1. NbTaW2 (110) (Fm-3m, cubic), 6.8 Å film: hybrid DFT (HSE06) (remark: doubtful: it includes the strain energy of another functional's geometry) surface energy σ 3.2 J/m2
2. Cl2INa (10-10) (P63/mmc, hexagonal), 7.6 Å film: hybrid DFT (HSE06) surface energy σ 0.1 J/m2
3. Nb2O8TiV (100) (Imm2, orthorhombic), 10.0 Å film: PET-OMat-S (machine-learned potential) (remark: doubtful: a label or description may not fit the structure that was computed) surface energy σ 0.5 J/m2
4. Ba2CI2N2 (010) (C2/m, monoclinic), 7.1 Å film: DFT (r2SCAN) surface energy σ 0.3 J/m2
5. Ba5Bi5Ga2 (110) (C2/m, monoclinic), 13.4 Å film: DFT (PBEsol) surface energy σ 0.5 J/m2
6. Mg2RhSi (10-10) (P63/mmc, hexagonal), 10.8 Å film: HSE03 (remark: doubtful: it includes the strain energy of another functional's geometry) surface energy σ 1.7 J/m2
7. Nb4Ti (100) (C2/m, monoclinic), 6.7 Å film: WC (remark: doubtful: it includes the strain energy of another functional's geometry) surface energy σ 2.6 J/m2
8. gadolinium oxychloride (100) (P4/nmm, tetragonal), 5.8 Å film: PBEsol+SOC surface energy σ 0.9 J/m2
9. CdPb4S3Se2 (100) (I4mm, tetragonal), 8.4 Å film: DFT (PBEsol) surface energy σ 0.3 J/m2
10. dinickel silicide (010) (Pmmn, orthorhombic), 7.5 Å film: DFT (r2SCAN) surface energy σ 2.1 J/m2
11. Al6Sc2Zr (10-10) (P6/mmm, hexagonal), 6.6 Å film: hybrid DFT (HSE06) (remark: doubtful: it includes the strain energy of another functional's geometry) surface energy σ 1.4 J/m2
12. CaZn (11-20) (R-3m, rhombohedral), 10.9 Å film: DFT-LDA (remark: doubtful: it includes the strain energy of another functional's geometry) surface energy σ 0.8 J/m2